DFT results

Q: What does HSE06 give for trigonal GeAs₄S₇ in P3̄m1, trigonal (in the unit cell of GeSb₄S₇)?
A: The electron effective mass is 0.20 m_e.

Task: estimate the r2SCAN result for monoclinic WMoSrS₆ in C2/c, monoclinic.
Answer: electron effective mass 0.56 m_e

Task: estimate the HSE06 result for Cu6TaVTe8 in P-4m2 (+3% biaxial strain in the (110) plane).
Answer: electron effective mass 1.54 m_e

Task: estimate the HSE06 result for orthorhombic TaYN₂O in Fmmm, orthorhombic (remark: doubtful).
Answer: electron effective mass 0.36 m_e

Q: What does PBEsol give for monoclinic V₂LiNaSe₃S in C2/m, monoclinic ((001) plane strained biaxially by +3%, remaining dimensions unchanged) (remark: doubtful: the gap is so narrow that the bands may be inverted)?
A: The electron effective mass is 0.84 m_e.

Task: estimate the HSE06 result for trigonal Al₂TeO₆ in P3̄1m, trigonal (-3% biaxial strain parallel to (112̄0)).
Answer: electron effective mass 0.38 m_e

Q: What does HSE06 give for tetragonal AlKTe₂ in P4₂/m, tetragonal (-3% biaxial strain parallel to (001))?
A: The electron effective mass is 0.68 m_e.

Q: What does r2SCAN give for beta-MoMgO₄ (uniaxially strained by +3% along [100])?
A: The electron effective mass is 3.26 m_e.

Task: estimate the r2SCAN result for orthorhombic AlGa₄InP₆ in Pmm2, orthorhombic (uniaxially strained by +2% along [001]).
Answer: electron effective mass 0.36 m_e

Task: estimate the r2SCAN+D3(BJ)-ATM result for triclinic C₁₀H₆Cl₂N₂S₂ in P1̄, triclinic (under an applied pressure of 4 GPa).
Answer: electron effective mass 0.74 m_e

Q: What does r2SCAN+rVV10 give for monoclinic SrGe₂Br₆ in C2/m, monoclinic?
A: The electron effective mass is 0.62 m_e.

Task: estimate the HSE06 result for monoclinic HgCu₂SiSeS₂Te in Cm, monoclinic (uniaxially strained by +1% along [001]).
Answer: electron effective mass 0.17 m_e